DFT results

A surface Ru atom (bonded to 9 Ru, and to Cl and Hf of the adsorbate; level with the adsorbate-free surface's top heavy atom) beside intact adsorbed HfCl4 on Ru(0001) (clean surface) (coverage = 0.99/nm2) was studied in RPBE ΔSCF on r²SCAN+rVV10 geometries (remark: its lab check passed, but had no case like this), where its Ru 3d5/2 binding energy (referenced to the Fermi level, calibrated to one measured line) equals 279.76 eV and its ΔEB(Ru 3d5/2) relative to the substrate line equals -0.23 eV.